Within RPBE//r2SCAN+rVV10, the reaction Si(nBu)(OH)3 → Si(nBu)(OH)2* + OH* (Si(nBu)(OH)3 = butyltrihydroxysilane) on clean (110) facet of Mo (1.12 nm² of surface per supercell) (remark: not checked against measurements) is found to have a reaction energy before product desorption, relative to the separated reactants, with the surface annealed of -0.53 eV.
the reaction Ru(CH3C(CH2)C(CH2)CH2)(CO)3* → Ru(CO)3* + CH3C(CH2)C(CH2)CH2* on Al-terminated RuAl(100) was studied in optB88-vdW//rev-vdW-DF2 (remark: this method puts whole depositions too far uphill), where its ΔE_r (each adsorbed species calculated separately) equals -1.41 eV.
Within r2SCAN+rVV10//rev-vdW-DF2, CH₂CH* → CH₂C* + H* on the Si/Ti-terminated C54-TiSi₂(131) surface (lattice parameters a < b < c) (remark: not checked against measurements) is found to have a ΔE_r (each adsorbed species calculated separately) of 0.28 eV.
The reaction SiH3* + H* → SiH2* + H2(g) (elimination from an adsorbed fragment; the group's H leaves with the other site's H) at two bonded surface atoms (Si-SiH3 and Si-H) on H-terminated Si(110) except at the reaction site (slab model with a 1.25 nm² lateral cell) was studied in r2SCAN+rVV10 (remark: not checked against measurements), where its reaction energy to infinitely separated products (best site among those sampled) equals 1.62 eV.
Within HSE06-D3(BJ)//r2SCAN+rVV10, the reaction [C2H2O2]H* + RuO4 → [C2H2O2]ORuO2(OH)* at a full inhibitor layer of acetic acid (bound by AcOH + NH2* → C2H3O2* + NH3; 4.3 per nm²), less one molecule per cell, on amorphous Si₃N₄ with 4.3 NH₂ and 4.3 NH per 100 Å² of surface (1.16 nm² of surface per supercell) (remark: not checked against measurements; its edge-sharing tetrahedra may be unusually reactive; one patch of a glass that a learned potential made; the slab has a lower form) is found to have a reaction energy from the separated reactants to the adsorbed products of -1.71 eV.
The reaction SiH2(g) → SiH2* (addition to dangling bonds; one Si atom bonds to the bare site) at a bare C atom at a step's edge on stepped (0001) surface of 4H-SiC (bilayer step height), all other surface sites capped by H (with an H-terminated C neighbour, 2.62 nm² supercell) was studied in HSE06-D3(BJ)//r2SCAN+rVV10 (remark: not checked against measurements; a structure isn't fully relaxed), where its overall reaction energy, from the separated reactants to the product equals -3.37 eV.
the reaction Ru(Me-amd)2* + H* → Ru(Me-amd)* + HMe-amd* on Ru(0001) (HMe-amd: N,N'-dimethylacetamidine, Me-amd: N,N'-dimethylacetamidinate) was studied in RPBE//rev-vdW-DF2 (remark: this method puts whole depositions too far uphill), where its ΔE_r (each adsorbed species calculated separately) equals -0.06 eV.
Within rev-vdW-DF2//r2SCAN+rVV10, the reaction MoO2Cl2 → MoO2Cl* + Cl* at a full inhibitor layer of 3-hexyne (bound by hexyne → C6H9* + ½ H2; 2.7 per nm²), less one molecule per cell, on bare Cu(111) (1.48 nm² cell) (remark: not checked against measurements; the inhibitors move aside, over an unknown barrier) is found to have a reaction energy from the separated reactants to the adsorbed products of -1.55 eV.
the dissociation of MoO₂Cl₂* into MoOCl₂* and O* on the Si-terminated (112) surface of tetragonal MoSi₂ precovered with 12.1 O atoms/nm² (slab area 1.24 × 10⁻¹⁴ cm² per cell) was studied in RPBE//rev-vdW-DF2 (remark: this method puts whole depositions too far uphill; the surface itself rearranges; an adsorbed state may be short-lived; it may split as it lands; the layer rearranges into a higher form than its reference, and a lower one may exist; the layer has a lower arrangement that the search missed; may include a further rebuilding of the surface), where its ΔE_r (each adsorbed species calculated separately) equals 1.93 eV.
Within RPBE//rev-vdW-DF2, the reaction ZrCpCl2* → ZrCl2* + (Cp)* on Si-terminated ZrSi2(021) (axes c < a < b) (remark: this method puts whole depositions too far uphill) is found to have a ΔE_r (each adsorbed species calculated separately) of 1.03 eV.
the dissociation of adsorbed SiHF₃ into adsorbed SiHF₂ and F on the Ni/Si-terminated NiSi(111) surface was studied in optB88-vdW//rev-vdW-DF2 (remark: not checked against measurements), where its ΔE_r (each adsorbed species calculated separately) equals -0.88 eV.
Within optB88-vdW//r2SCAN+rVV10, the reaction [C6H6N]* + MoO2Cl2 → Cl* + [C6H6N]MoO2Cl at a full inhibitor layer of aniline (bound by aniline + OH* → C6H6N* + H2O; 2.7 per nm²), less one molecule per cell, on a-TiO₂ with an OH site density of 4.1 sites/nm² (1.46 nm² of surface per supercell) (remark: not checked against measurements; one patch of a glass that a learned potential made) is found to have a reaction energy from the separated reactants to the adsorbed products of -1.35 eV.
The reaction [C7H5O2]* + Ru(EtCp)2 → EtCp* + [C7H5O2]Ru(EtCp) (Ru(EtCp)2 = bis(ethylcyclopentadienyl)ruthenium) at a full inhibitor layer of benzoic acid (bound by PhCOOH + OH* → C7H5O2* + H2O; 0.7 per nm²) on model SiOCH: methylated a-SiO₂, 2.8 Si-CH₃ nm⁻², 1.4 OH nm⁻² (1.45 nm² of surface per supercell) was studied in HSE06-D3(BJ)//r2SCAN+rVV10 (remark: not checked against measurements; one patch of a glass that a learned potential made; the slab may have a lower form), where its E(separated products) − E(separated reactants) equals 2.85 eV.
Within RPBE//rev-vdW-DF2, the elementary step SiClOC(CH₃)(CHC(CH₃)(O))* → SiOC(CH₃)(CHC(CH₃)(O))* + Cl* over the Si-terminated NiSi₂(111) slab (remark: not checked against measurements) is found to have a ΔE_r (each adsorbed species calculated separately) of -0.10 eV.
Within optB88-vdW//r2SCAN+rVV10, the reaction MoCl5 → MoCl4* + Cl* (with one of the surface's O pulled off it and onto the Mo in the product's settled form) on a-Ta₂O₅ with an OH site density of 4.7 sites/nm² (1.27 nm² of surface per supercell) (remark: not checked against measurements; one patch of a glass that a learned potential made; other bonds change too; the slab has a lower form) is found to have a reaction energy before product desorption, relative to the separated reactants, with the surface annealed of -2.55 eV.
The reaction Al-N + HBr → Al-Br + H-N of one molecule with one Al-N bond in amorphous-phase AlN (at one 2.06 Å bond picked as typical, with the attacked Al bonded to 4 N, and the leaving N to 5 Al at angles of 90°, 96°, 110° and 154° to the bond) was studied in r2SCAN on r2SCAN+rVV10 geometries (remark: the same calculation in r2SCAN+rVV10 missed its lab check on reaction energies; a learned potential made the glass; other bonds change too; the search is unsure in glasses with a metal; the molecule falls apart with no barrier; the attacked bond doesn't fully break; includes a lasting rearrangement of the glass), where its net reaction energy E_rxn (reference: molecule in vacuum and empty glass matrix, negative values favorable) equals 3.88 eV.
The reaction NH3(g) → NH2* + H* (dissociative adsorption; NH2 goes to the Ga atom and H to the N atom) at two bonded surface atoms (bare Ga and bare N) on clean Al₀.₂₅Ga₀.₇₅N(101̄0) surface (slab model with a 1.29 nm² lateral cell) was studied in rev-vdW-DF2//r2SCAN+rVV10 (remark: not checked against measurements; one random arrangement of the alloy), where its overall reaction energy, from the separated reactants to the product equals -1.94 eV.
scission of chemisorbed N(CH₃)₂ into adsorbed CH₃NCH₂ and adsorbed H on CsCl-type RuSi(110) with Ru/Si termination was studied in rev-vdW-DF2 (remark: not checked against measurements), where its ΔE_r (each adsorbed species calculated separately) equals 0.12 eV.
Within optB88-vdW//rev-vdW-DF2, the reaction Mo((CH3)3CN)2(N(CH3)2)2(NH2)* + H* → Mo((CH3)3CN)2(N(CH3)2)(NH2)* + HN(CH3)2* on Mo/N-terminated β-Mo2N(001) (remark: this method puts whole depositions too far uphill) is found to have a ΔE_r (each adsorbed species calculated separately) of -1.87 eV.
The reaction O-H* + HfCp2Cl2 → O-Hf(C5H5)2Cl* + HCl (HfCp2Cl2 = dichlorobis(cyclopentadienyl)hafnium) at a full inhibitor layer of bis(dimethylamino)dimethylsilane (bound by SiMe2(NMe2)2 + H* → SiC4H12N* + C2H7N; 1.7 per nm²) on amorphous HfO2 with 6.7 OH per nm² (1.19 nm² cell) was studied in HSE06-D3(BJ)//r2SCAN+rVV10 (remark: not checked against measurements; one patch of a glass that a learned potential made), where its E(separated products) − E(separated reactants) equals 1.06 eV.
Within RPBE//rev-vdW-DF2, the reaction Al(iPr-amd)(CH3)2* → Al(iPr-amd)(CH3)* + CH3* on Al/Co-terminated CoAl(110) (iPr-amd: N,N'-diisopropylacetamidinate) (remark: this method puts whole depositions too far uphill) is found to have a ΔE_r (each adsorbed species calculated separately) of -1.26 eV.
Within rev-vdW-DF2//r2SCAN+rVV10, the reaction SnCl4(g) + H* → SnCl3* + HCl(g) (exchange with a surface group; the two bonds swap partners) at a surface Ge atom next to Ge on hydrogen-covered silicon (001) 2×1 surface (slab model with a 2.36 nm² lateral cell) (remark: not checked against measurements; other bonds change too) is found to have an E(separated products) − E(separated reactants) of -0.61 eV, a ΔE_rxn from the separated reactants to the adsorbed products, prior to desorption of -0.87 eV and a desorption energy of the gaseous product of 0.25 eV.
the surface reaction Al(CH₃CH(CH₂)CH₃)2(ads) → Al(CH₃CH(CH₂)CH₃)(ads) + CH₃CH(CH₂)CH₃(ads) on RhAl(110) with Al/Rh termination was studied in optB88-vdW//rev-vdW-DF2 (remark: this method puts whole depositions too far uphill), where its ΔE_r (each adsorbed species calculated separately) equals 0.12 eV.
the surface reaction HfH(ads) → Hf(ads) + H(ads) on Hf/N-terminated HfN(100) was studied in r2SCAN+rVV10//rev-vdW-DF2 (remark: this method puts whole depositions too far uphill; the program warned about an electronic state), where its ΔE_r (each adsorbed species calculated separately) equals 0.60 eV.
Within rev-vdW-DF2//r2SCAN+rVV10, the etch step *PtO + *O → PtO2(g) (the Pt is an adatom, and takes O from the terrace) on (111) surface of platinum carrying 3.7 O per nm² on the terrace (periodic surface cell, 1.07 nm² in area) (remark: not checked against measurements; its electronic state is in doubt; the path was followed in a higher electronic state) is found to have an E_rxn to the adsorbed product state of -0.42 eV and a product desorption energy of 1.96 eV.
Within PBE0-D3(BJ) on r2SCAN+rVV10 geometries, the reaction Si-OH + H2O → Si-OH + H2O of one molecule with one Si-OH bond in amorphous SiO₂ with one OH group per six Si atoms (Si₃₆O₇₅H₆ model) (lowest among the bonds of this kind examined) (remark: the same calculation in r2SCAN+rVV10 missed its lab check on reaction energies; the glass is a bond-switching model; an exchange, so it measures only a rearrangement of the glass) is found to have a reaction energy (relative to the gas-phase molecule and pristine glass, by-product in the gas phase, negative if exothermic) of -0.07 eV.
Within rev-vdW-DF2//r2SCAN+rVV10, the reaction MoF6 → MoF5* + F* on amorphous Al₂O₃ with 7.2 × 10¹⁴ F atoms/cm² (1.11 nm² of surface per supercell) (remark: not checked against measurements; one patch of a glass that a learned potential made; the slab has a lower form) is found to have a reaction energy from the separated reactants to the adsorbed products of -1.72 eV.
Within RPBE//rev-vdW-DF2, SiHCl₃* → SiCl₃* + H* on the Si-terminated CoSi₂(111) surface (remark: not checked against measurements) is found to have a ΔE_r (each adsorbed species calculated separately) of -0.66 eV.
Within rev-vdW-DF2, the reaction CHOH* → CH* + OH* on N-terminated ε-TaN(10-11) (remark: not checked against measurements) is found to have a ΔE_r (each adsorbed species calculated separately) of -2.33 eV.
The etch step *TiBr2 + *Br → TiBr3(g) (the Ti is an adatom, and takes Br from the terrace) on (0001) surface of titanium carrying 0.8 Br per nm² on the terrace (periodic surface cell, 1.19 nm² in area) was studied in RPBE//r2SCAN+rVV10 (remark: not checked against measurements; its electronic state is in doubt; r2SCAN+rVV10's magnetism here may be an artefact), where its ΔE_r to the lowest-energy adsorbed product found equals 0.30 eV.
CCHCC* → CCHC* + C* on Rh(211) was studied in rev-vdW-DF2 (remark: not checked against measurements), where its ΔE_r (each adsorbed species calculated separately) equals -0.58 eV.
the reaction Rh(cyclo[CCHCHCHCH])* → Rh* + cyclo[CCHCHCHCH]* on Si-terminated MnP-type RhSi(011) (axes b < a < c) was studied in RPBE//rev-vdW-DF2 (remark: this method puts whole depositions too far uphill), where its ΔE_r (each adsorbed species calculated separately) equals 1.17 eV.